Simulation summary

## BaRhIrSn2 (space group I-4m2), (100) surface, 6.7 Å film
DFT (PBEsol) results
E_surf: 1.11 J m-2

## B1 Co2 La1 P1 (space group No. 107), neutral cobalt vacancy, periodic cell with 25 atoms
DFT (r2SCAN) results
average outward breathing displacement of the defect's nearest neighbours: -0.131 Å
maximum host-atom displacement: 0.269 Å

## B2 ruthenium aluminide (space group No. 221)
LAK results
remark: doubtful
mean density of states in a window of roughly ±0.4 eV centred on E_F: 0.693 states/eV per atom

## C3 Hf2 Nb1 (space group No. 164), tantalum atom occupying a hafnium lattice site, 1/8 substitution
TM results
mean density of states in a window of roughly ±0.4 eV centred on E_F: 0.251 states/eV per atom

## BaNi3P2 (space group C2/m)
WC results
mean density of states in a window of roughly ±0.4 eV centred on E_F: 0.674 states/eV per atom

## Hf1 O6 Sc3 (space group No. 11)
MACE-MPA-0 (machine-learned potential) results
bulk modulus: 169 GPa

## TiAlBr2Cl4 (space group P-1)
DFT (PBEsol) results
mean density of states in a window of roughly ±0.4 eV centred on E_F: 0.439 states/eV per atom
spin polarization near E_F: 92.97 %
maximum atom-resolved spin moment: 0.815 Bohr magnetons

## Ni1 Si1 Ta1 (space group No. 189), neutral nickel vacancy, 27-atom supercell, elemental reference states
DFT (r2SCAN) results
defect formation enthalpy ΔH_f: 2.18 eV

## Hf4 N4 Nb1 (space group No. 87), neutral hafnium vacancy, 36-atom supercell, elemental reference states
SevenNet-l3i5 (machine-learned potential) results
defect formation enthalpy ΔH_f: 2.67 eV

## Pd4 Te1 (space group No. 114), (001)-oriented surface, d_slab = 5.7 Å
r2SCAN+SOC results
remark: doubtful: it includes the strain energy of another functional's geometry
E_surf: 1.18 J m-2

## Al2 Cr1 (space group No. 141), (001)-oriented surface, d_slab = 17.3 Å
hybrid DFT (HSE06) results
calculated VBM–CBM gap: 0.00 eV

## ordered In0.25Ga0.75Se0.875S0.125 (space group No. 156), neutral selenium vacancy (site 6 of 7), 48-atom supercell, elemental reference states
r2SCAN+D3(BJ) results
defect formation enthalpy ΔH_f: 3.31 eV

## Au1 Ru2 Y3 (space group No. 123), (110)-oriented surface, d_slab = 9.6 Å
DFT (PBEsol) results
mean density of states in a window of roughly ±0.2 eV centred on E_F: 0.819 states/eV per atom

## C8 La1 (space group No. 191), (10-11)-oriented surface, d_slab = 9.5 Å
DFT (r2SCAN) results
WF: 1.83 eV

## Al9 Ni2 (space group No. 14)
DFT (PBEsol) results
mean density of states in a window of roughly ±0.4 eV centred on E_F: 0.332 states/eV per atom

## O1 Ti5 (space group No. 15)
PBEsol+DMFT results
calculated VBM–CBM gap: 0.00 eV